First-principles data

revPBE gives monoclinic Li₂VO₃ [Cc] (without spin polarization) (remark: doubtful: it includes the strain energy of another functional's geometry) an energy relative to the solution obtained from ferromagnetic initial spins of 153.2 meV per V atom. MS2 gives rhombohedral Al₃V₂As₃ [R32] (without spin polarization) (remark: doubtful: it includes the strain energy of another functional's geometry) an energy relative to the solution obtained from ferromagnetic initial spins of 253.5 meV per V atom. DFT (LDA) predicts that tetragonal VTaO₄ [I4̄m2] (without spin polarization) (remark: doubtful: it includes the strain energy of another functional's geometry) has an energy relative to the solution obtained from ferromagnetic initial spins of 187.3 meV per V atom. r2SCAN+rVV10 gives monoclinic V₂TaNbO₈ [Pm] (ferromagnetic (010) planes stacked antiferromagnetically) (remark: doubtful: it includes the strain energy of another functional's geometry) an energy relative to the solution obtained from ferromagnetic initial spins of 211.3 meV per V atom.